compound & system & method & remark & E$_{t}$ − E$_{v}$ (+1/0), Si$_{0.25}$Ge$_{0.75}$ [eV] & E$_{t}$ − E$_{v}$ (0/-1), Si$_{0.25}$Ge$_{0.75}$ [eV] \\
\hline
interstitial H near the interface of SiO2 on relaxed Si0.25Ge0.75(001) & interface 1, 8.6 Å into the Si$_{0.25}$Ge$_{0.75}$, charge-dependent bonding: 1 Ge + 1 Si (q = +1), 1 Si (q = -1) & HISS & one site in one model; a metastable level in HSE06; the same calculation in HSE06 missed its lab check & 0.80 & 0.34 \\